{"compound": "amorphous indium zinc oxide with an atomic In:Zn ratio of 1:1", "system": "O atom (bonded to 1 In and 2 Zn at 1.85 to 2.02 Å), defect-free, melt-quenched sample 6", "method": "HSE06 on r²SCAN geometries", "remark": "such values missed their lab check; a learned potential made the glass", "oxygen-17 quadrupolar coupling C_Q [MHz]": 5.12}
{"compound": "amorphous In2O3", "system": "O atom (bonded to 4 In; 2.72 Å from the defect) at interstitial H (charge -1; as a hydroxyl; nearest metals In at 2.4 Å, In at 2.6 Å, In at 2.6 Å, In at 2.9 Å and In at 2.9 Å)", "method": "DFT (r2SCAN)", "remark": "such values missed their lab check; a learned potential made the glass; it may ionize in a larger cell; metals trap two of the electrons, and in HSE06 such forms are almost never as stable as charge +1; includes a lasting rearrangement of the glass", "oxygen-17 quadrupolar coupling C_Q [MHz]": 2.71, "EFG asymmetry parameter η": 0.69}
{"compound": "non-crystalline In–Ga–Zn oxide with [In]:[Ga]:[Zn] = 10:1:1", "system": "O atom (bonded to 3 In and 1 Zn; 3.53 Å from the defect) at interstitial H (charge -1; as a hydroxyl; nearest metals In at 2.3 Å, Zn at 2.4 Å, In at 2.5 Å, In at 2.7 Å and In at 2.9 Å)", "method": "DFT (r2SCAN)", "remark": "such values missed their lab check; a learned potential made the glass; it may ionize in a larger cell; metals trap two of the electrons, and in HSE06 such forms are almost never as stable as charge +1; includes a lasting rearrangement of the glass", "oxygen-17 quadrupolar coupling C_Q [MHz]": -3.00, "EFG asymmetry parameter η": 0.89}
{"compound": "non-crystalline In–Ga–Zn oxide with [In]:[Ga]:[Zn] = 3:1:1", "system": "O atom (bonded to 3 In and 1 Zn at 1.97 to 2.25 Å), defect-free, melt-quenched sample 5", "method": "HSE06 on r²SCAN geometries", "remark": "such values missed their lab check; a learned potential made the glass", "oxygen-17 quadrupolar coupling C_Q [MHz]": 1.59}
{"compound": "amorphous indium zinc oxide with an atomic In:Zn ratio of 2:1", "system": "O atom (bonded to 2 In and 2 Zn at 1.96 to 2.20 Å), defect-free, melt-quenched sample 5", "method": "DFT (r2SCAN)", "remark": "such values missed their lab check; a learned potential made the glass; the sign means little, as η is near 1", "oxygen-17 quadrupolar coupling C_Q [MHz]": 1.93, "EFG asymmetry parameter η": 0.93}
{"compound": "non-crystalline In–Ga–Zn oxide with [In]:[Ga]:[Zn] = 2:1:2", "system": "O atom (bonded to 1 In and 2 Zn; 3.83 Å from the defect) at an O vacancy with one H 2.3 Å away (charge -1; as H on metal; the missing O was bonded to 2 In and 1 Zn; the metals nearest to the vacant site are In at 1.6 Å, In at 1.8 Å, Zn at 2.3 Å, Zn at 2.8 Å and Zn at 3.3 Å)", "method": "LAK on r²SCAN geometries", "remark": "such values missed their lab check; a learned potential made the glass; metals trap two of the electrons, and in HSE06 such forms are almost never as stable as charge +1", "oxygen-17 quadrupolar coupling C_Q [MHz]": 4.41}
{"compound": "amorphous gallium zinc oxide with an atomic Ga:Zn ratio of 2:1", "system": "O atom (bonded to 2 Ga and 1 Zn; 2.90 Å from the defect) at interstitial H (charge +1; as a hydroxyl; nearest metals Ga at 2.4 Å, Ga at 2.5 Å, Zn at 2.5 Å, Ga at 2.6 Å and Ga at 3.4 Å)", "method": "DFT (r2SCAN)", "remark": "such values missed their lab check; a learned potential made the glass; includes a lasting rearrangement of the glass", "oxygen-17 quadrupolar coupling C_Q [MHz]": 6.38, "EFG asymmetry parameter η": 0.50}
{"compound": "non-crystalline In–Ga–Zn oxide with [In]:[Ga]:[Zn] = 3:2:1", "system": "O atom (bonded to 3 In and 1 Ga; 2.71 Å from the defect) at an O vacancy with one H 6.8 Å away (charge +1; as H on metal; the missing O was bonded to 2 In, 1 Ga and 1 Zn; the metals nearest to the vacant site are Zn at 1.9 Å, In at 1.9 Å, Ga at 2.3 Å, In at 2.5 Å and In at 3.4 Å)", "method": "LAK on r²SCAN geometries", "remark": "such values missed their lab check; a learned potential made the glass; includes a lasting rearrangement of the glass", "oxygen-17 quadrupolar coupling C_Q [MHz]": -1.47}
{"compound": "non-crystalline In–Ga–Zn oxide with [In]:[Ga]:[Zn] = 2:3:1", "system": "O atom (bonded to 2 In and 1 Ga; to 2 In and 2 Ga without the defect; 2.02 Å from the defect) at an O vacancy (charge 0; the missing O was bonded to 1 In, 1 Ga and 2 Zn; nearest metals Ga at 1.3 Å, Zn at 1.8 Å, Zn at 1.9 Å, In at 2.4 Å and In at 3.3 Å)", "method": "LAK on r²SCAN geometries", "remark": "such values missed their lab check; a learned potential made the glass", "oxygen-17 quadrupolar coupling C_Q [MHz]": 3.96}
{"compound": "amorphous In-Ga-Zn oxide (In:Ga:Zn = 2:1:3)", "system": "O atom (bonded to 1 Ga and 3 Zn at 1.84 to 2.15 Å), defect-free, quenched sample 6", "method": "HSE06 on r²SCAN geometries", "remark": "such values missed their lab check; a learned potential made the glass", "oxygen-17 quadrupolar coupling C_Q [MHz]": -3.27}
{"compound": "amorphous indium gallium oxide with an atomic In:Ga ratio of 1:2", "system": "O atom (bonded to 1 In and 2 Ga; 2.85 Å from the defect) at an O vacancy holding one H (charge -1; as H on metal; the missing O was bonded to 1 In and 3 Ga; nearest metals Ga at 1.7 Å, Ga at 1.9 Å, Ga at 2.2 Å, In at 2.5 Å and Ga at 3.4 Å)", "method": "LAK on r²SCAN geometries", "remark": "such values missed their lab check; a learned potential made the glass; it may ionize in a larger cell; metals trap two of the electrons, and in HSE06 such forms are almost never as stable as charge +1", "oxygen-17 quadrupolar coupling C_Q [MHz]": 4.56}
{"compound": "amorphous indium gallium oxide with an atomic In:Ga ratio of 1:5", "system": "O atom (bonded to 1 In and 3 Ga; to 3 Ga without the defect; 2.74 Å from the defect) at interstitial H (charge -1; as H on metal; nearest metals Ga at 1.5 Å, Ga at 2.7 Å, Ga at 2.8 Å, Ga at 2.9 Å and Ga at 3.1 Å)", "method": "LAK on r²SCAN geometries", "remark": "such values missed their lab check; a learned potential made the glass; usually not the lowest form at this charge", "oxygen-17 quadrupolar coupling C_Q [MHz]": 2.84}